DFT results

r2SCAN0 predicts that Pb4Ge2TeSe5 [C2/m] (remark: doubtful: it includes the strain energy of another functional's geometry) has a mixing energy relative to Pb2GeTe3 and Pb2GeSe3 in the Immm structure of 3.653 meV/atom.
WC predicts that Pb2GeTeSe2 [C2/m] (remark: doubtful: it includes the strain energy of another functional's geometry) has a mixing energy relative to Pb2GeTe3 and Pb2GeSe3 in the Immm structure of 3.558 meV/atom.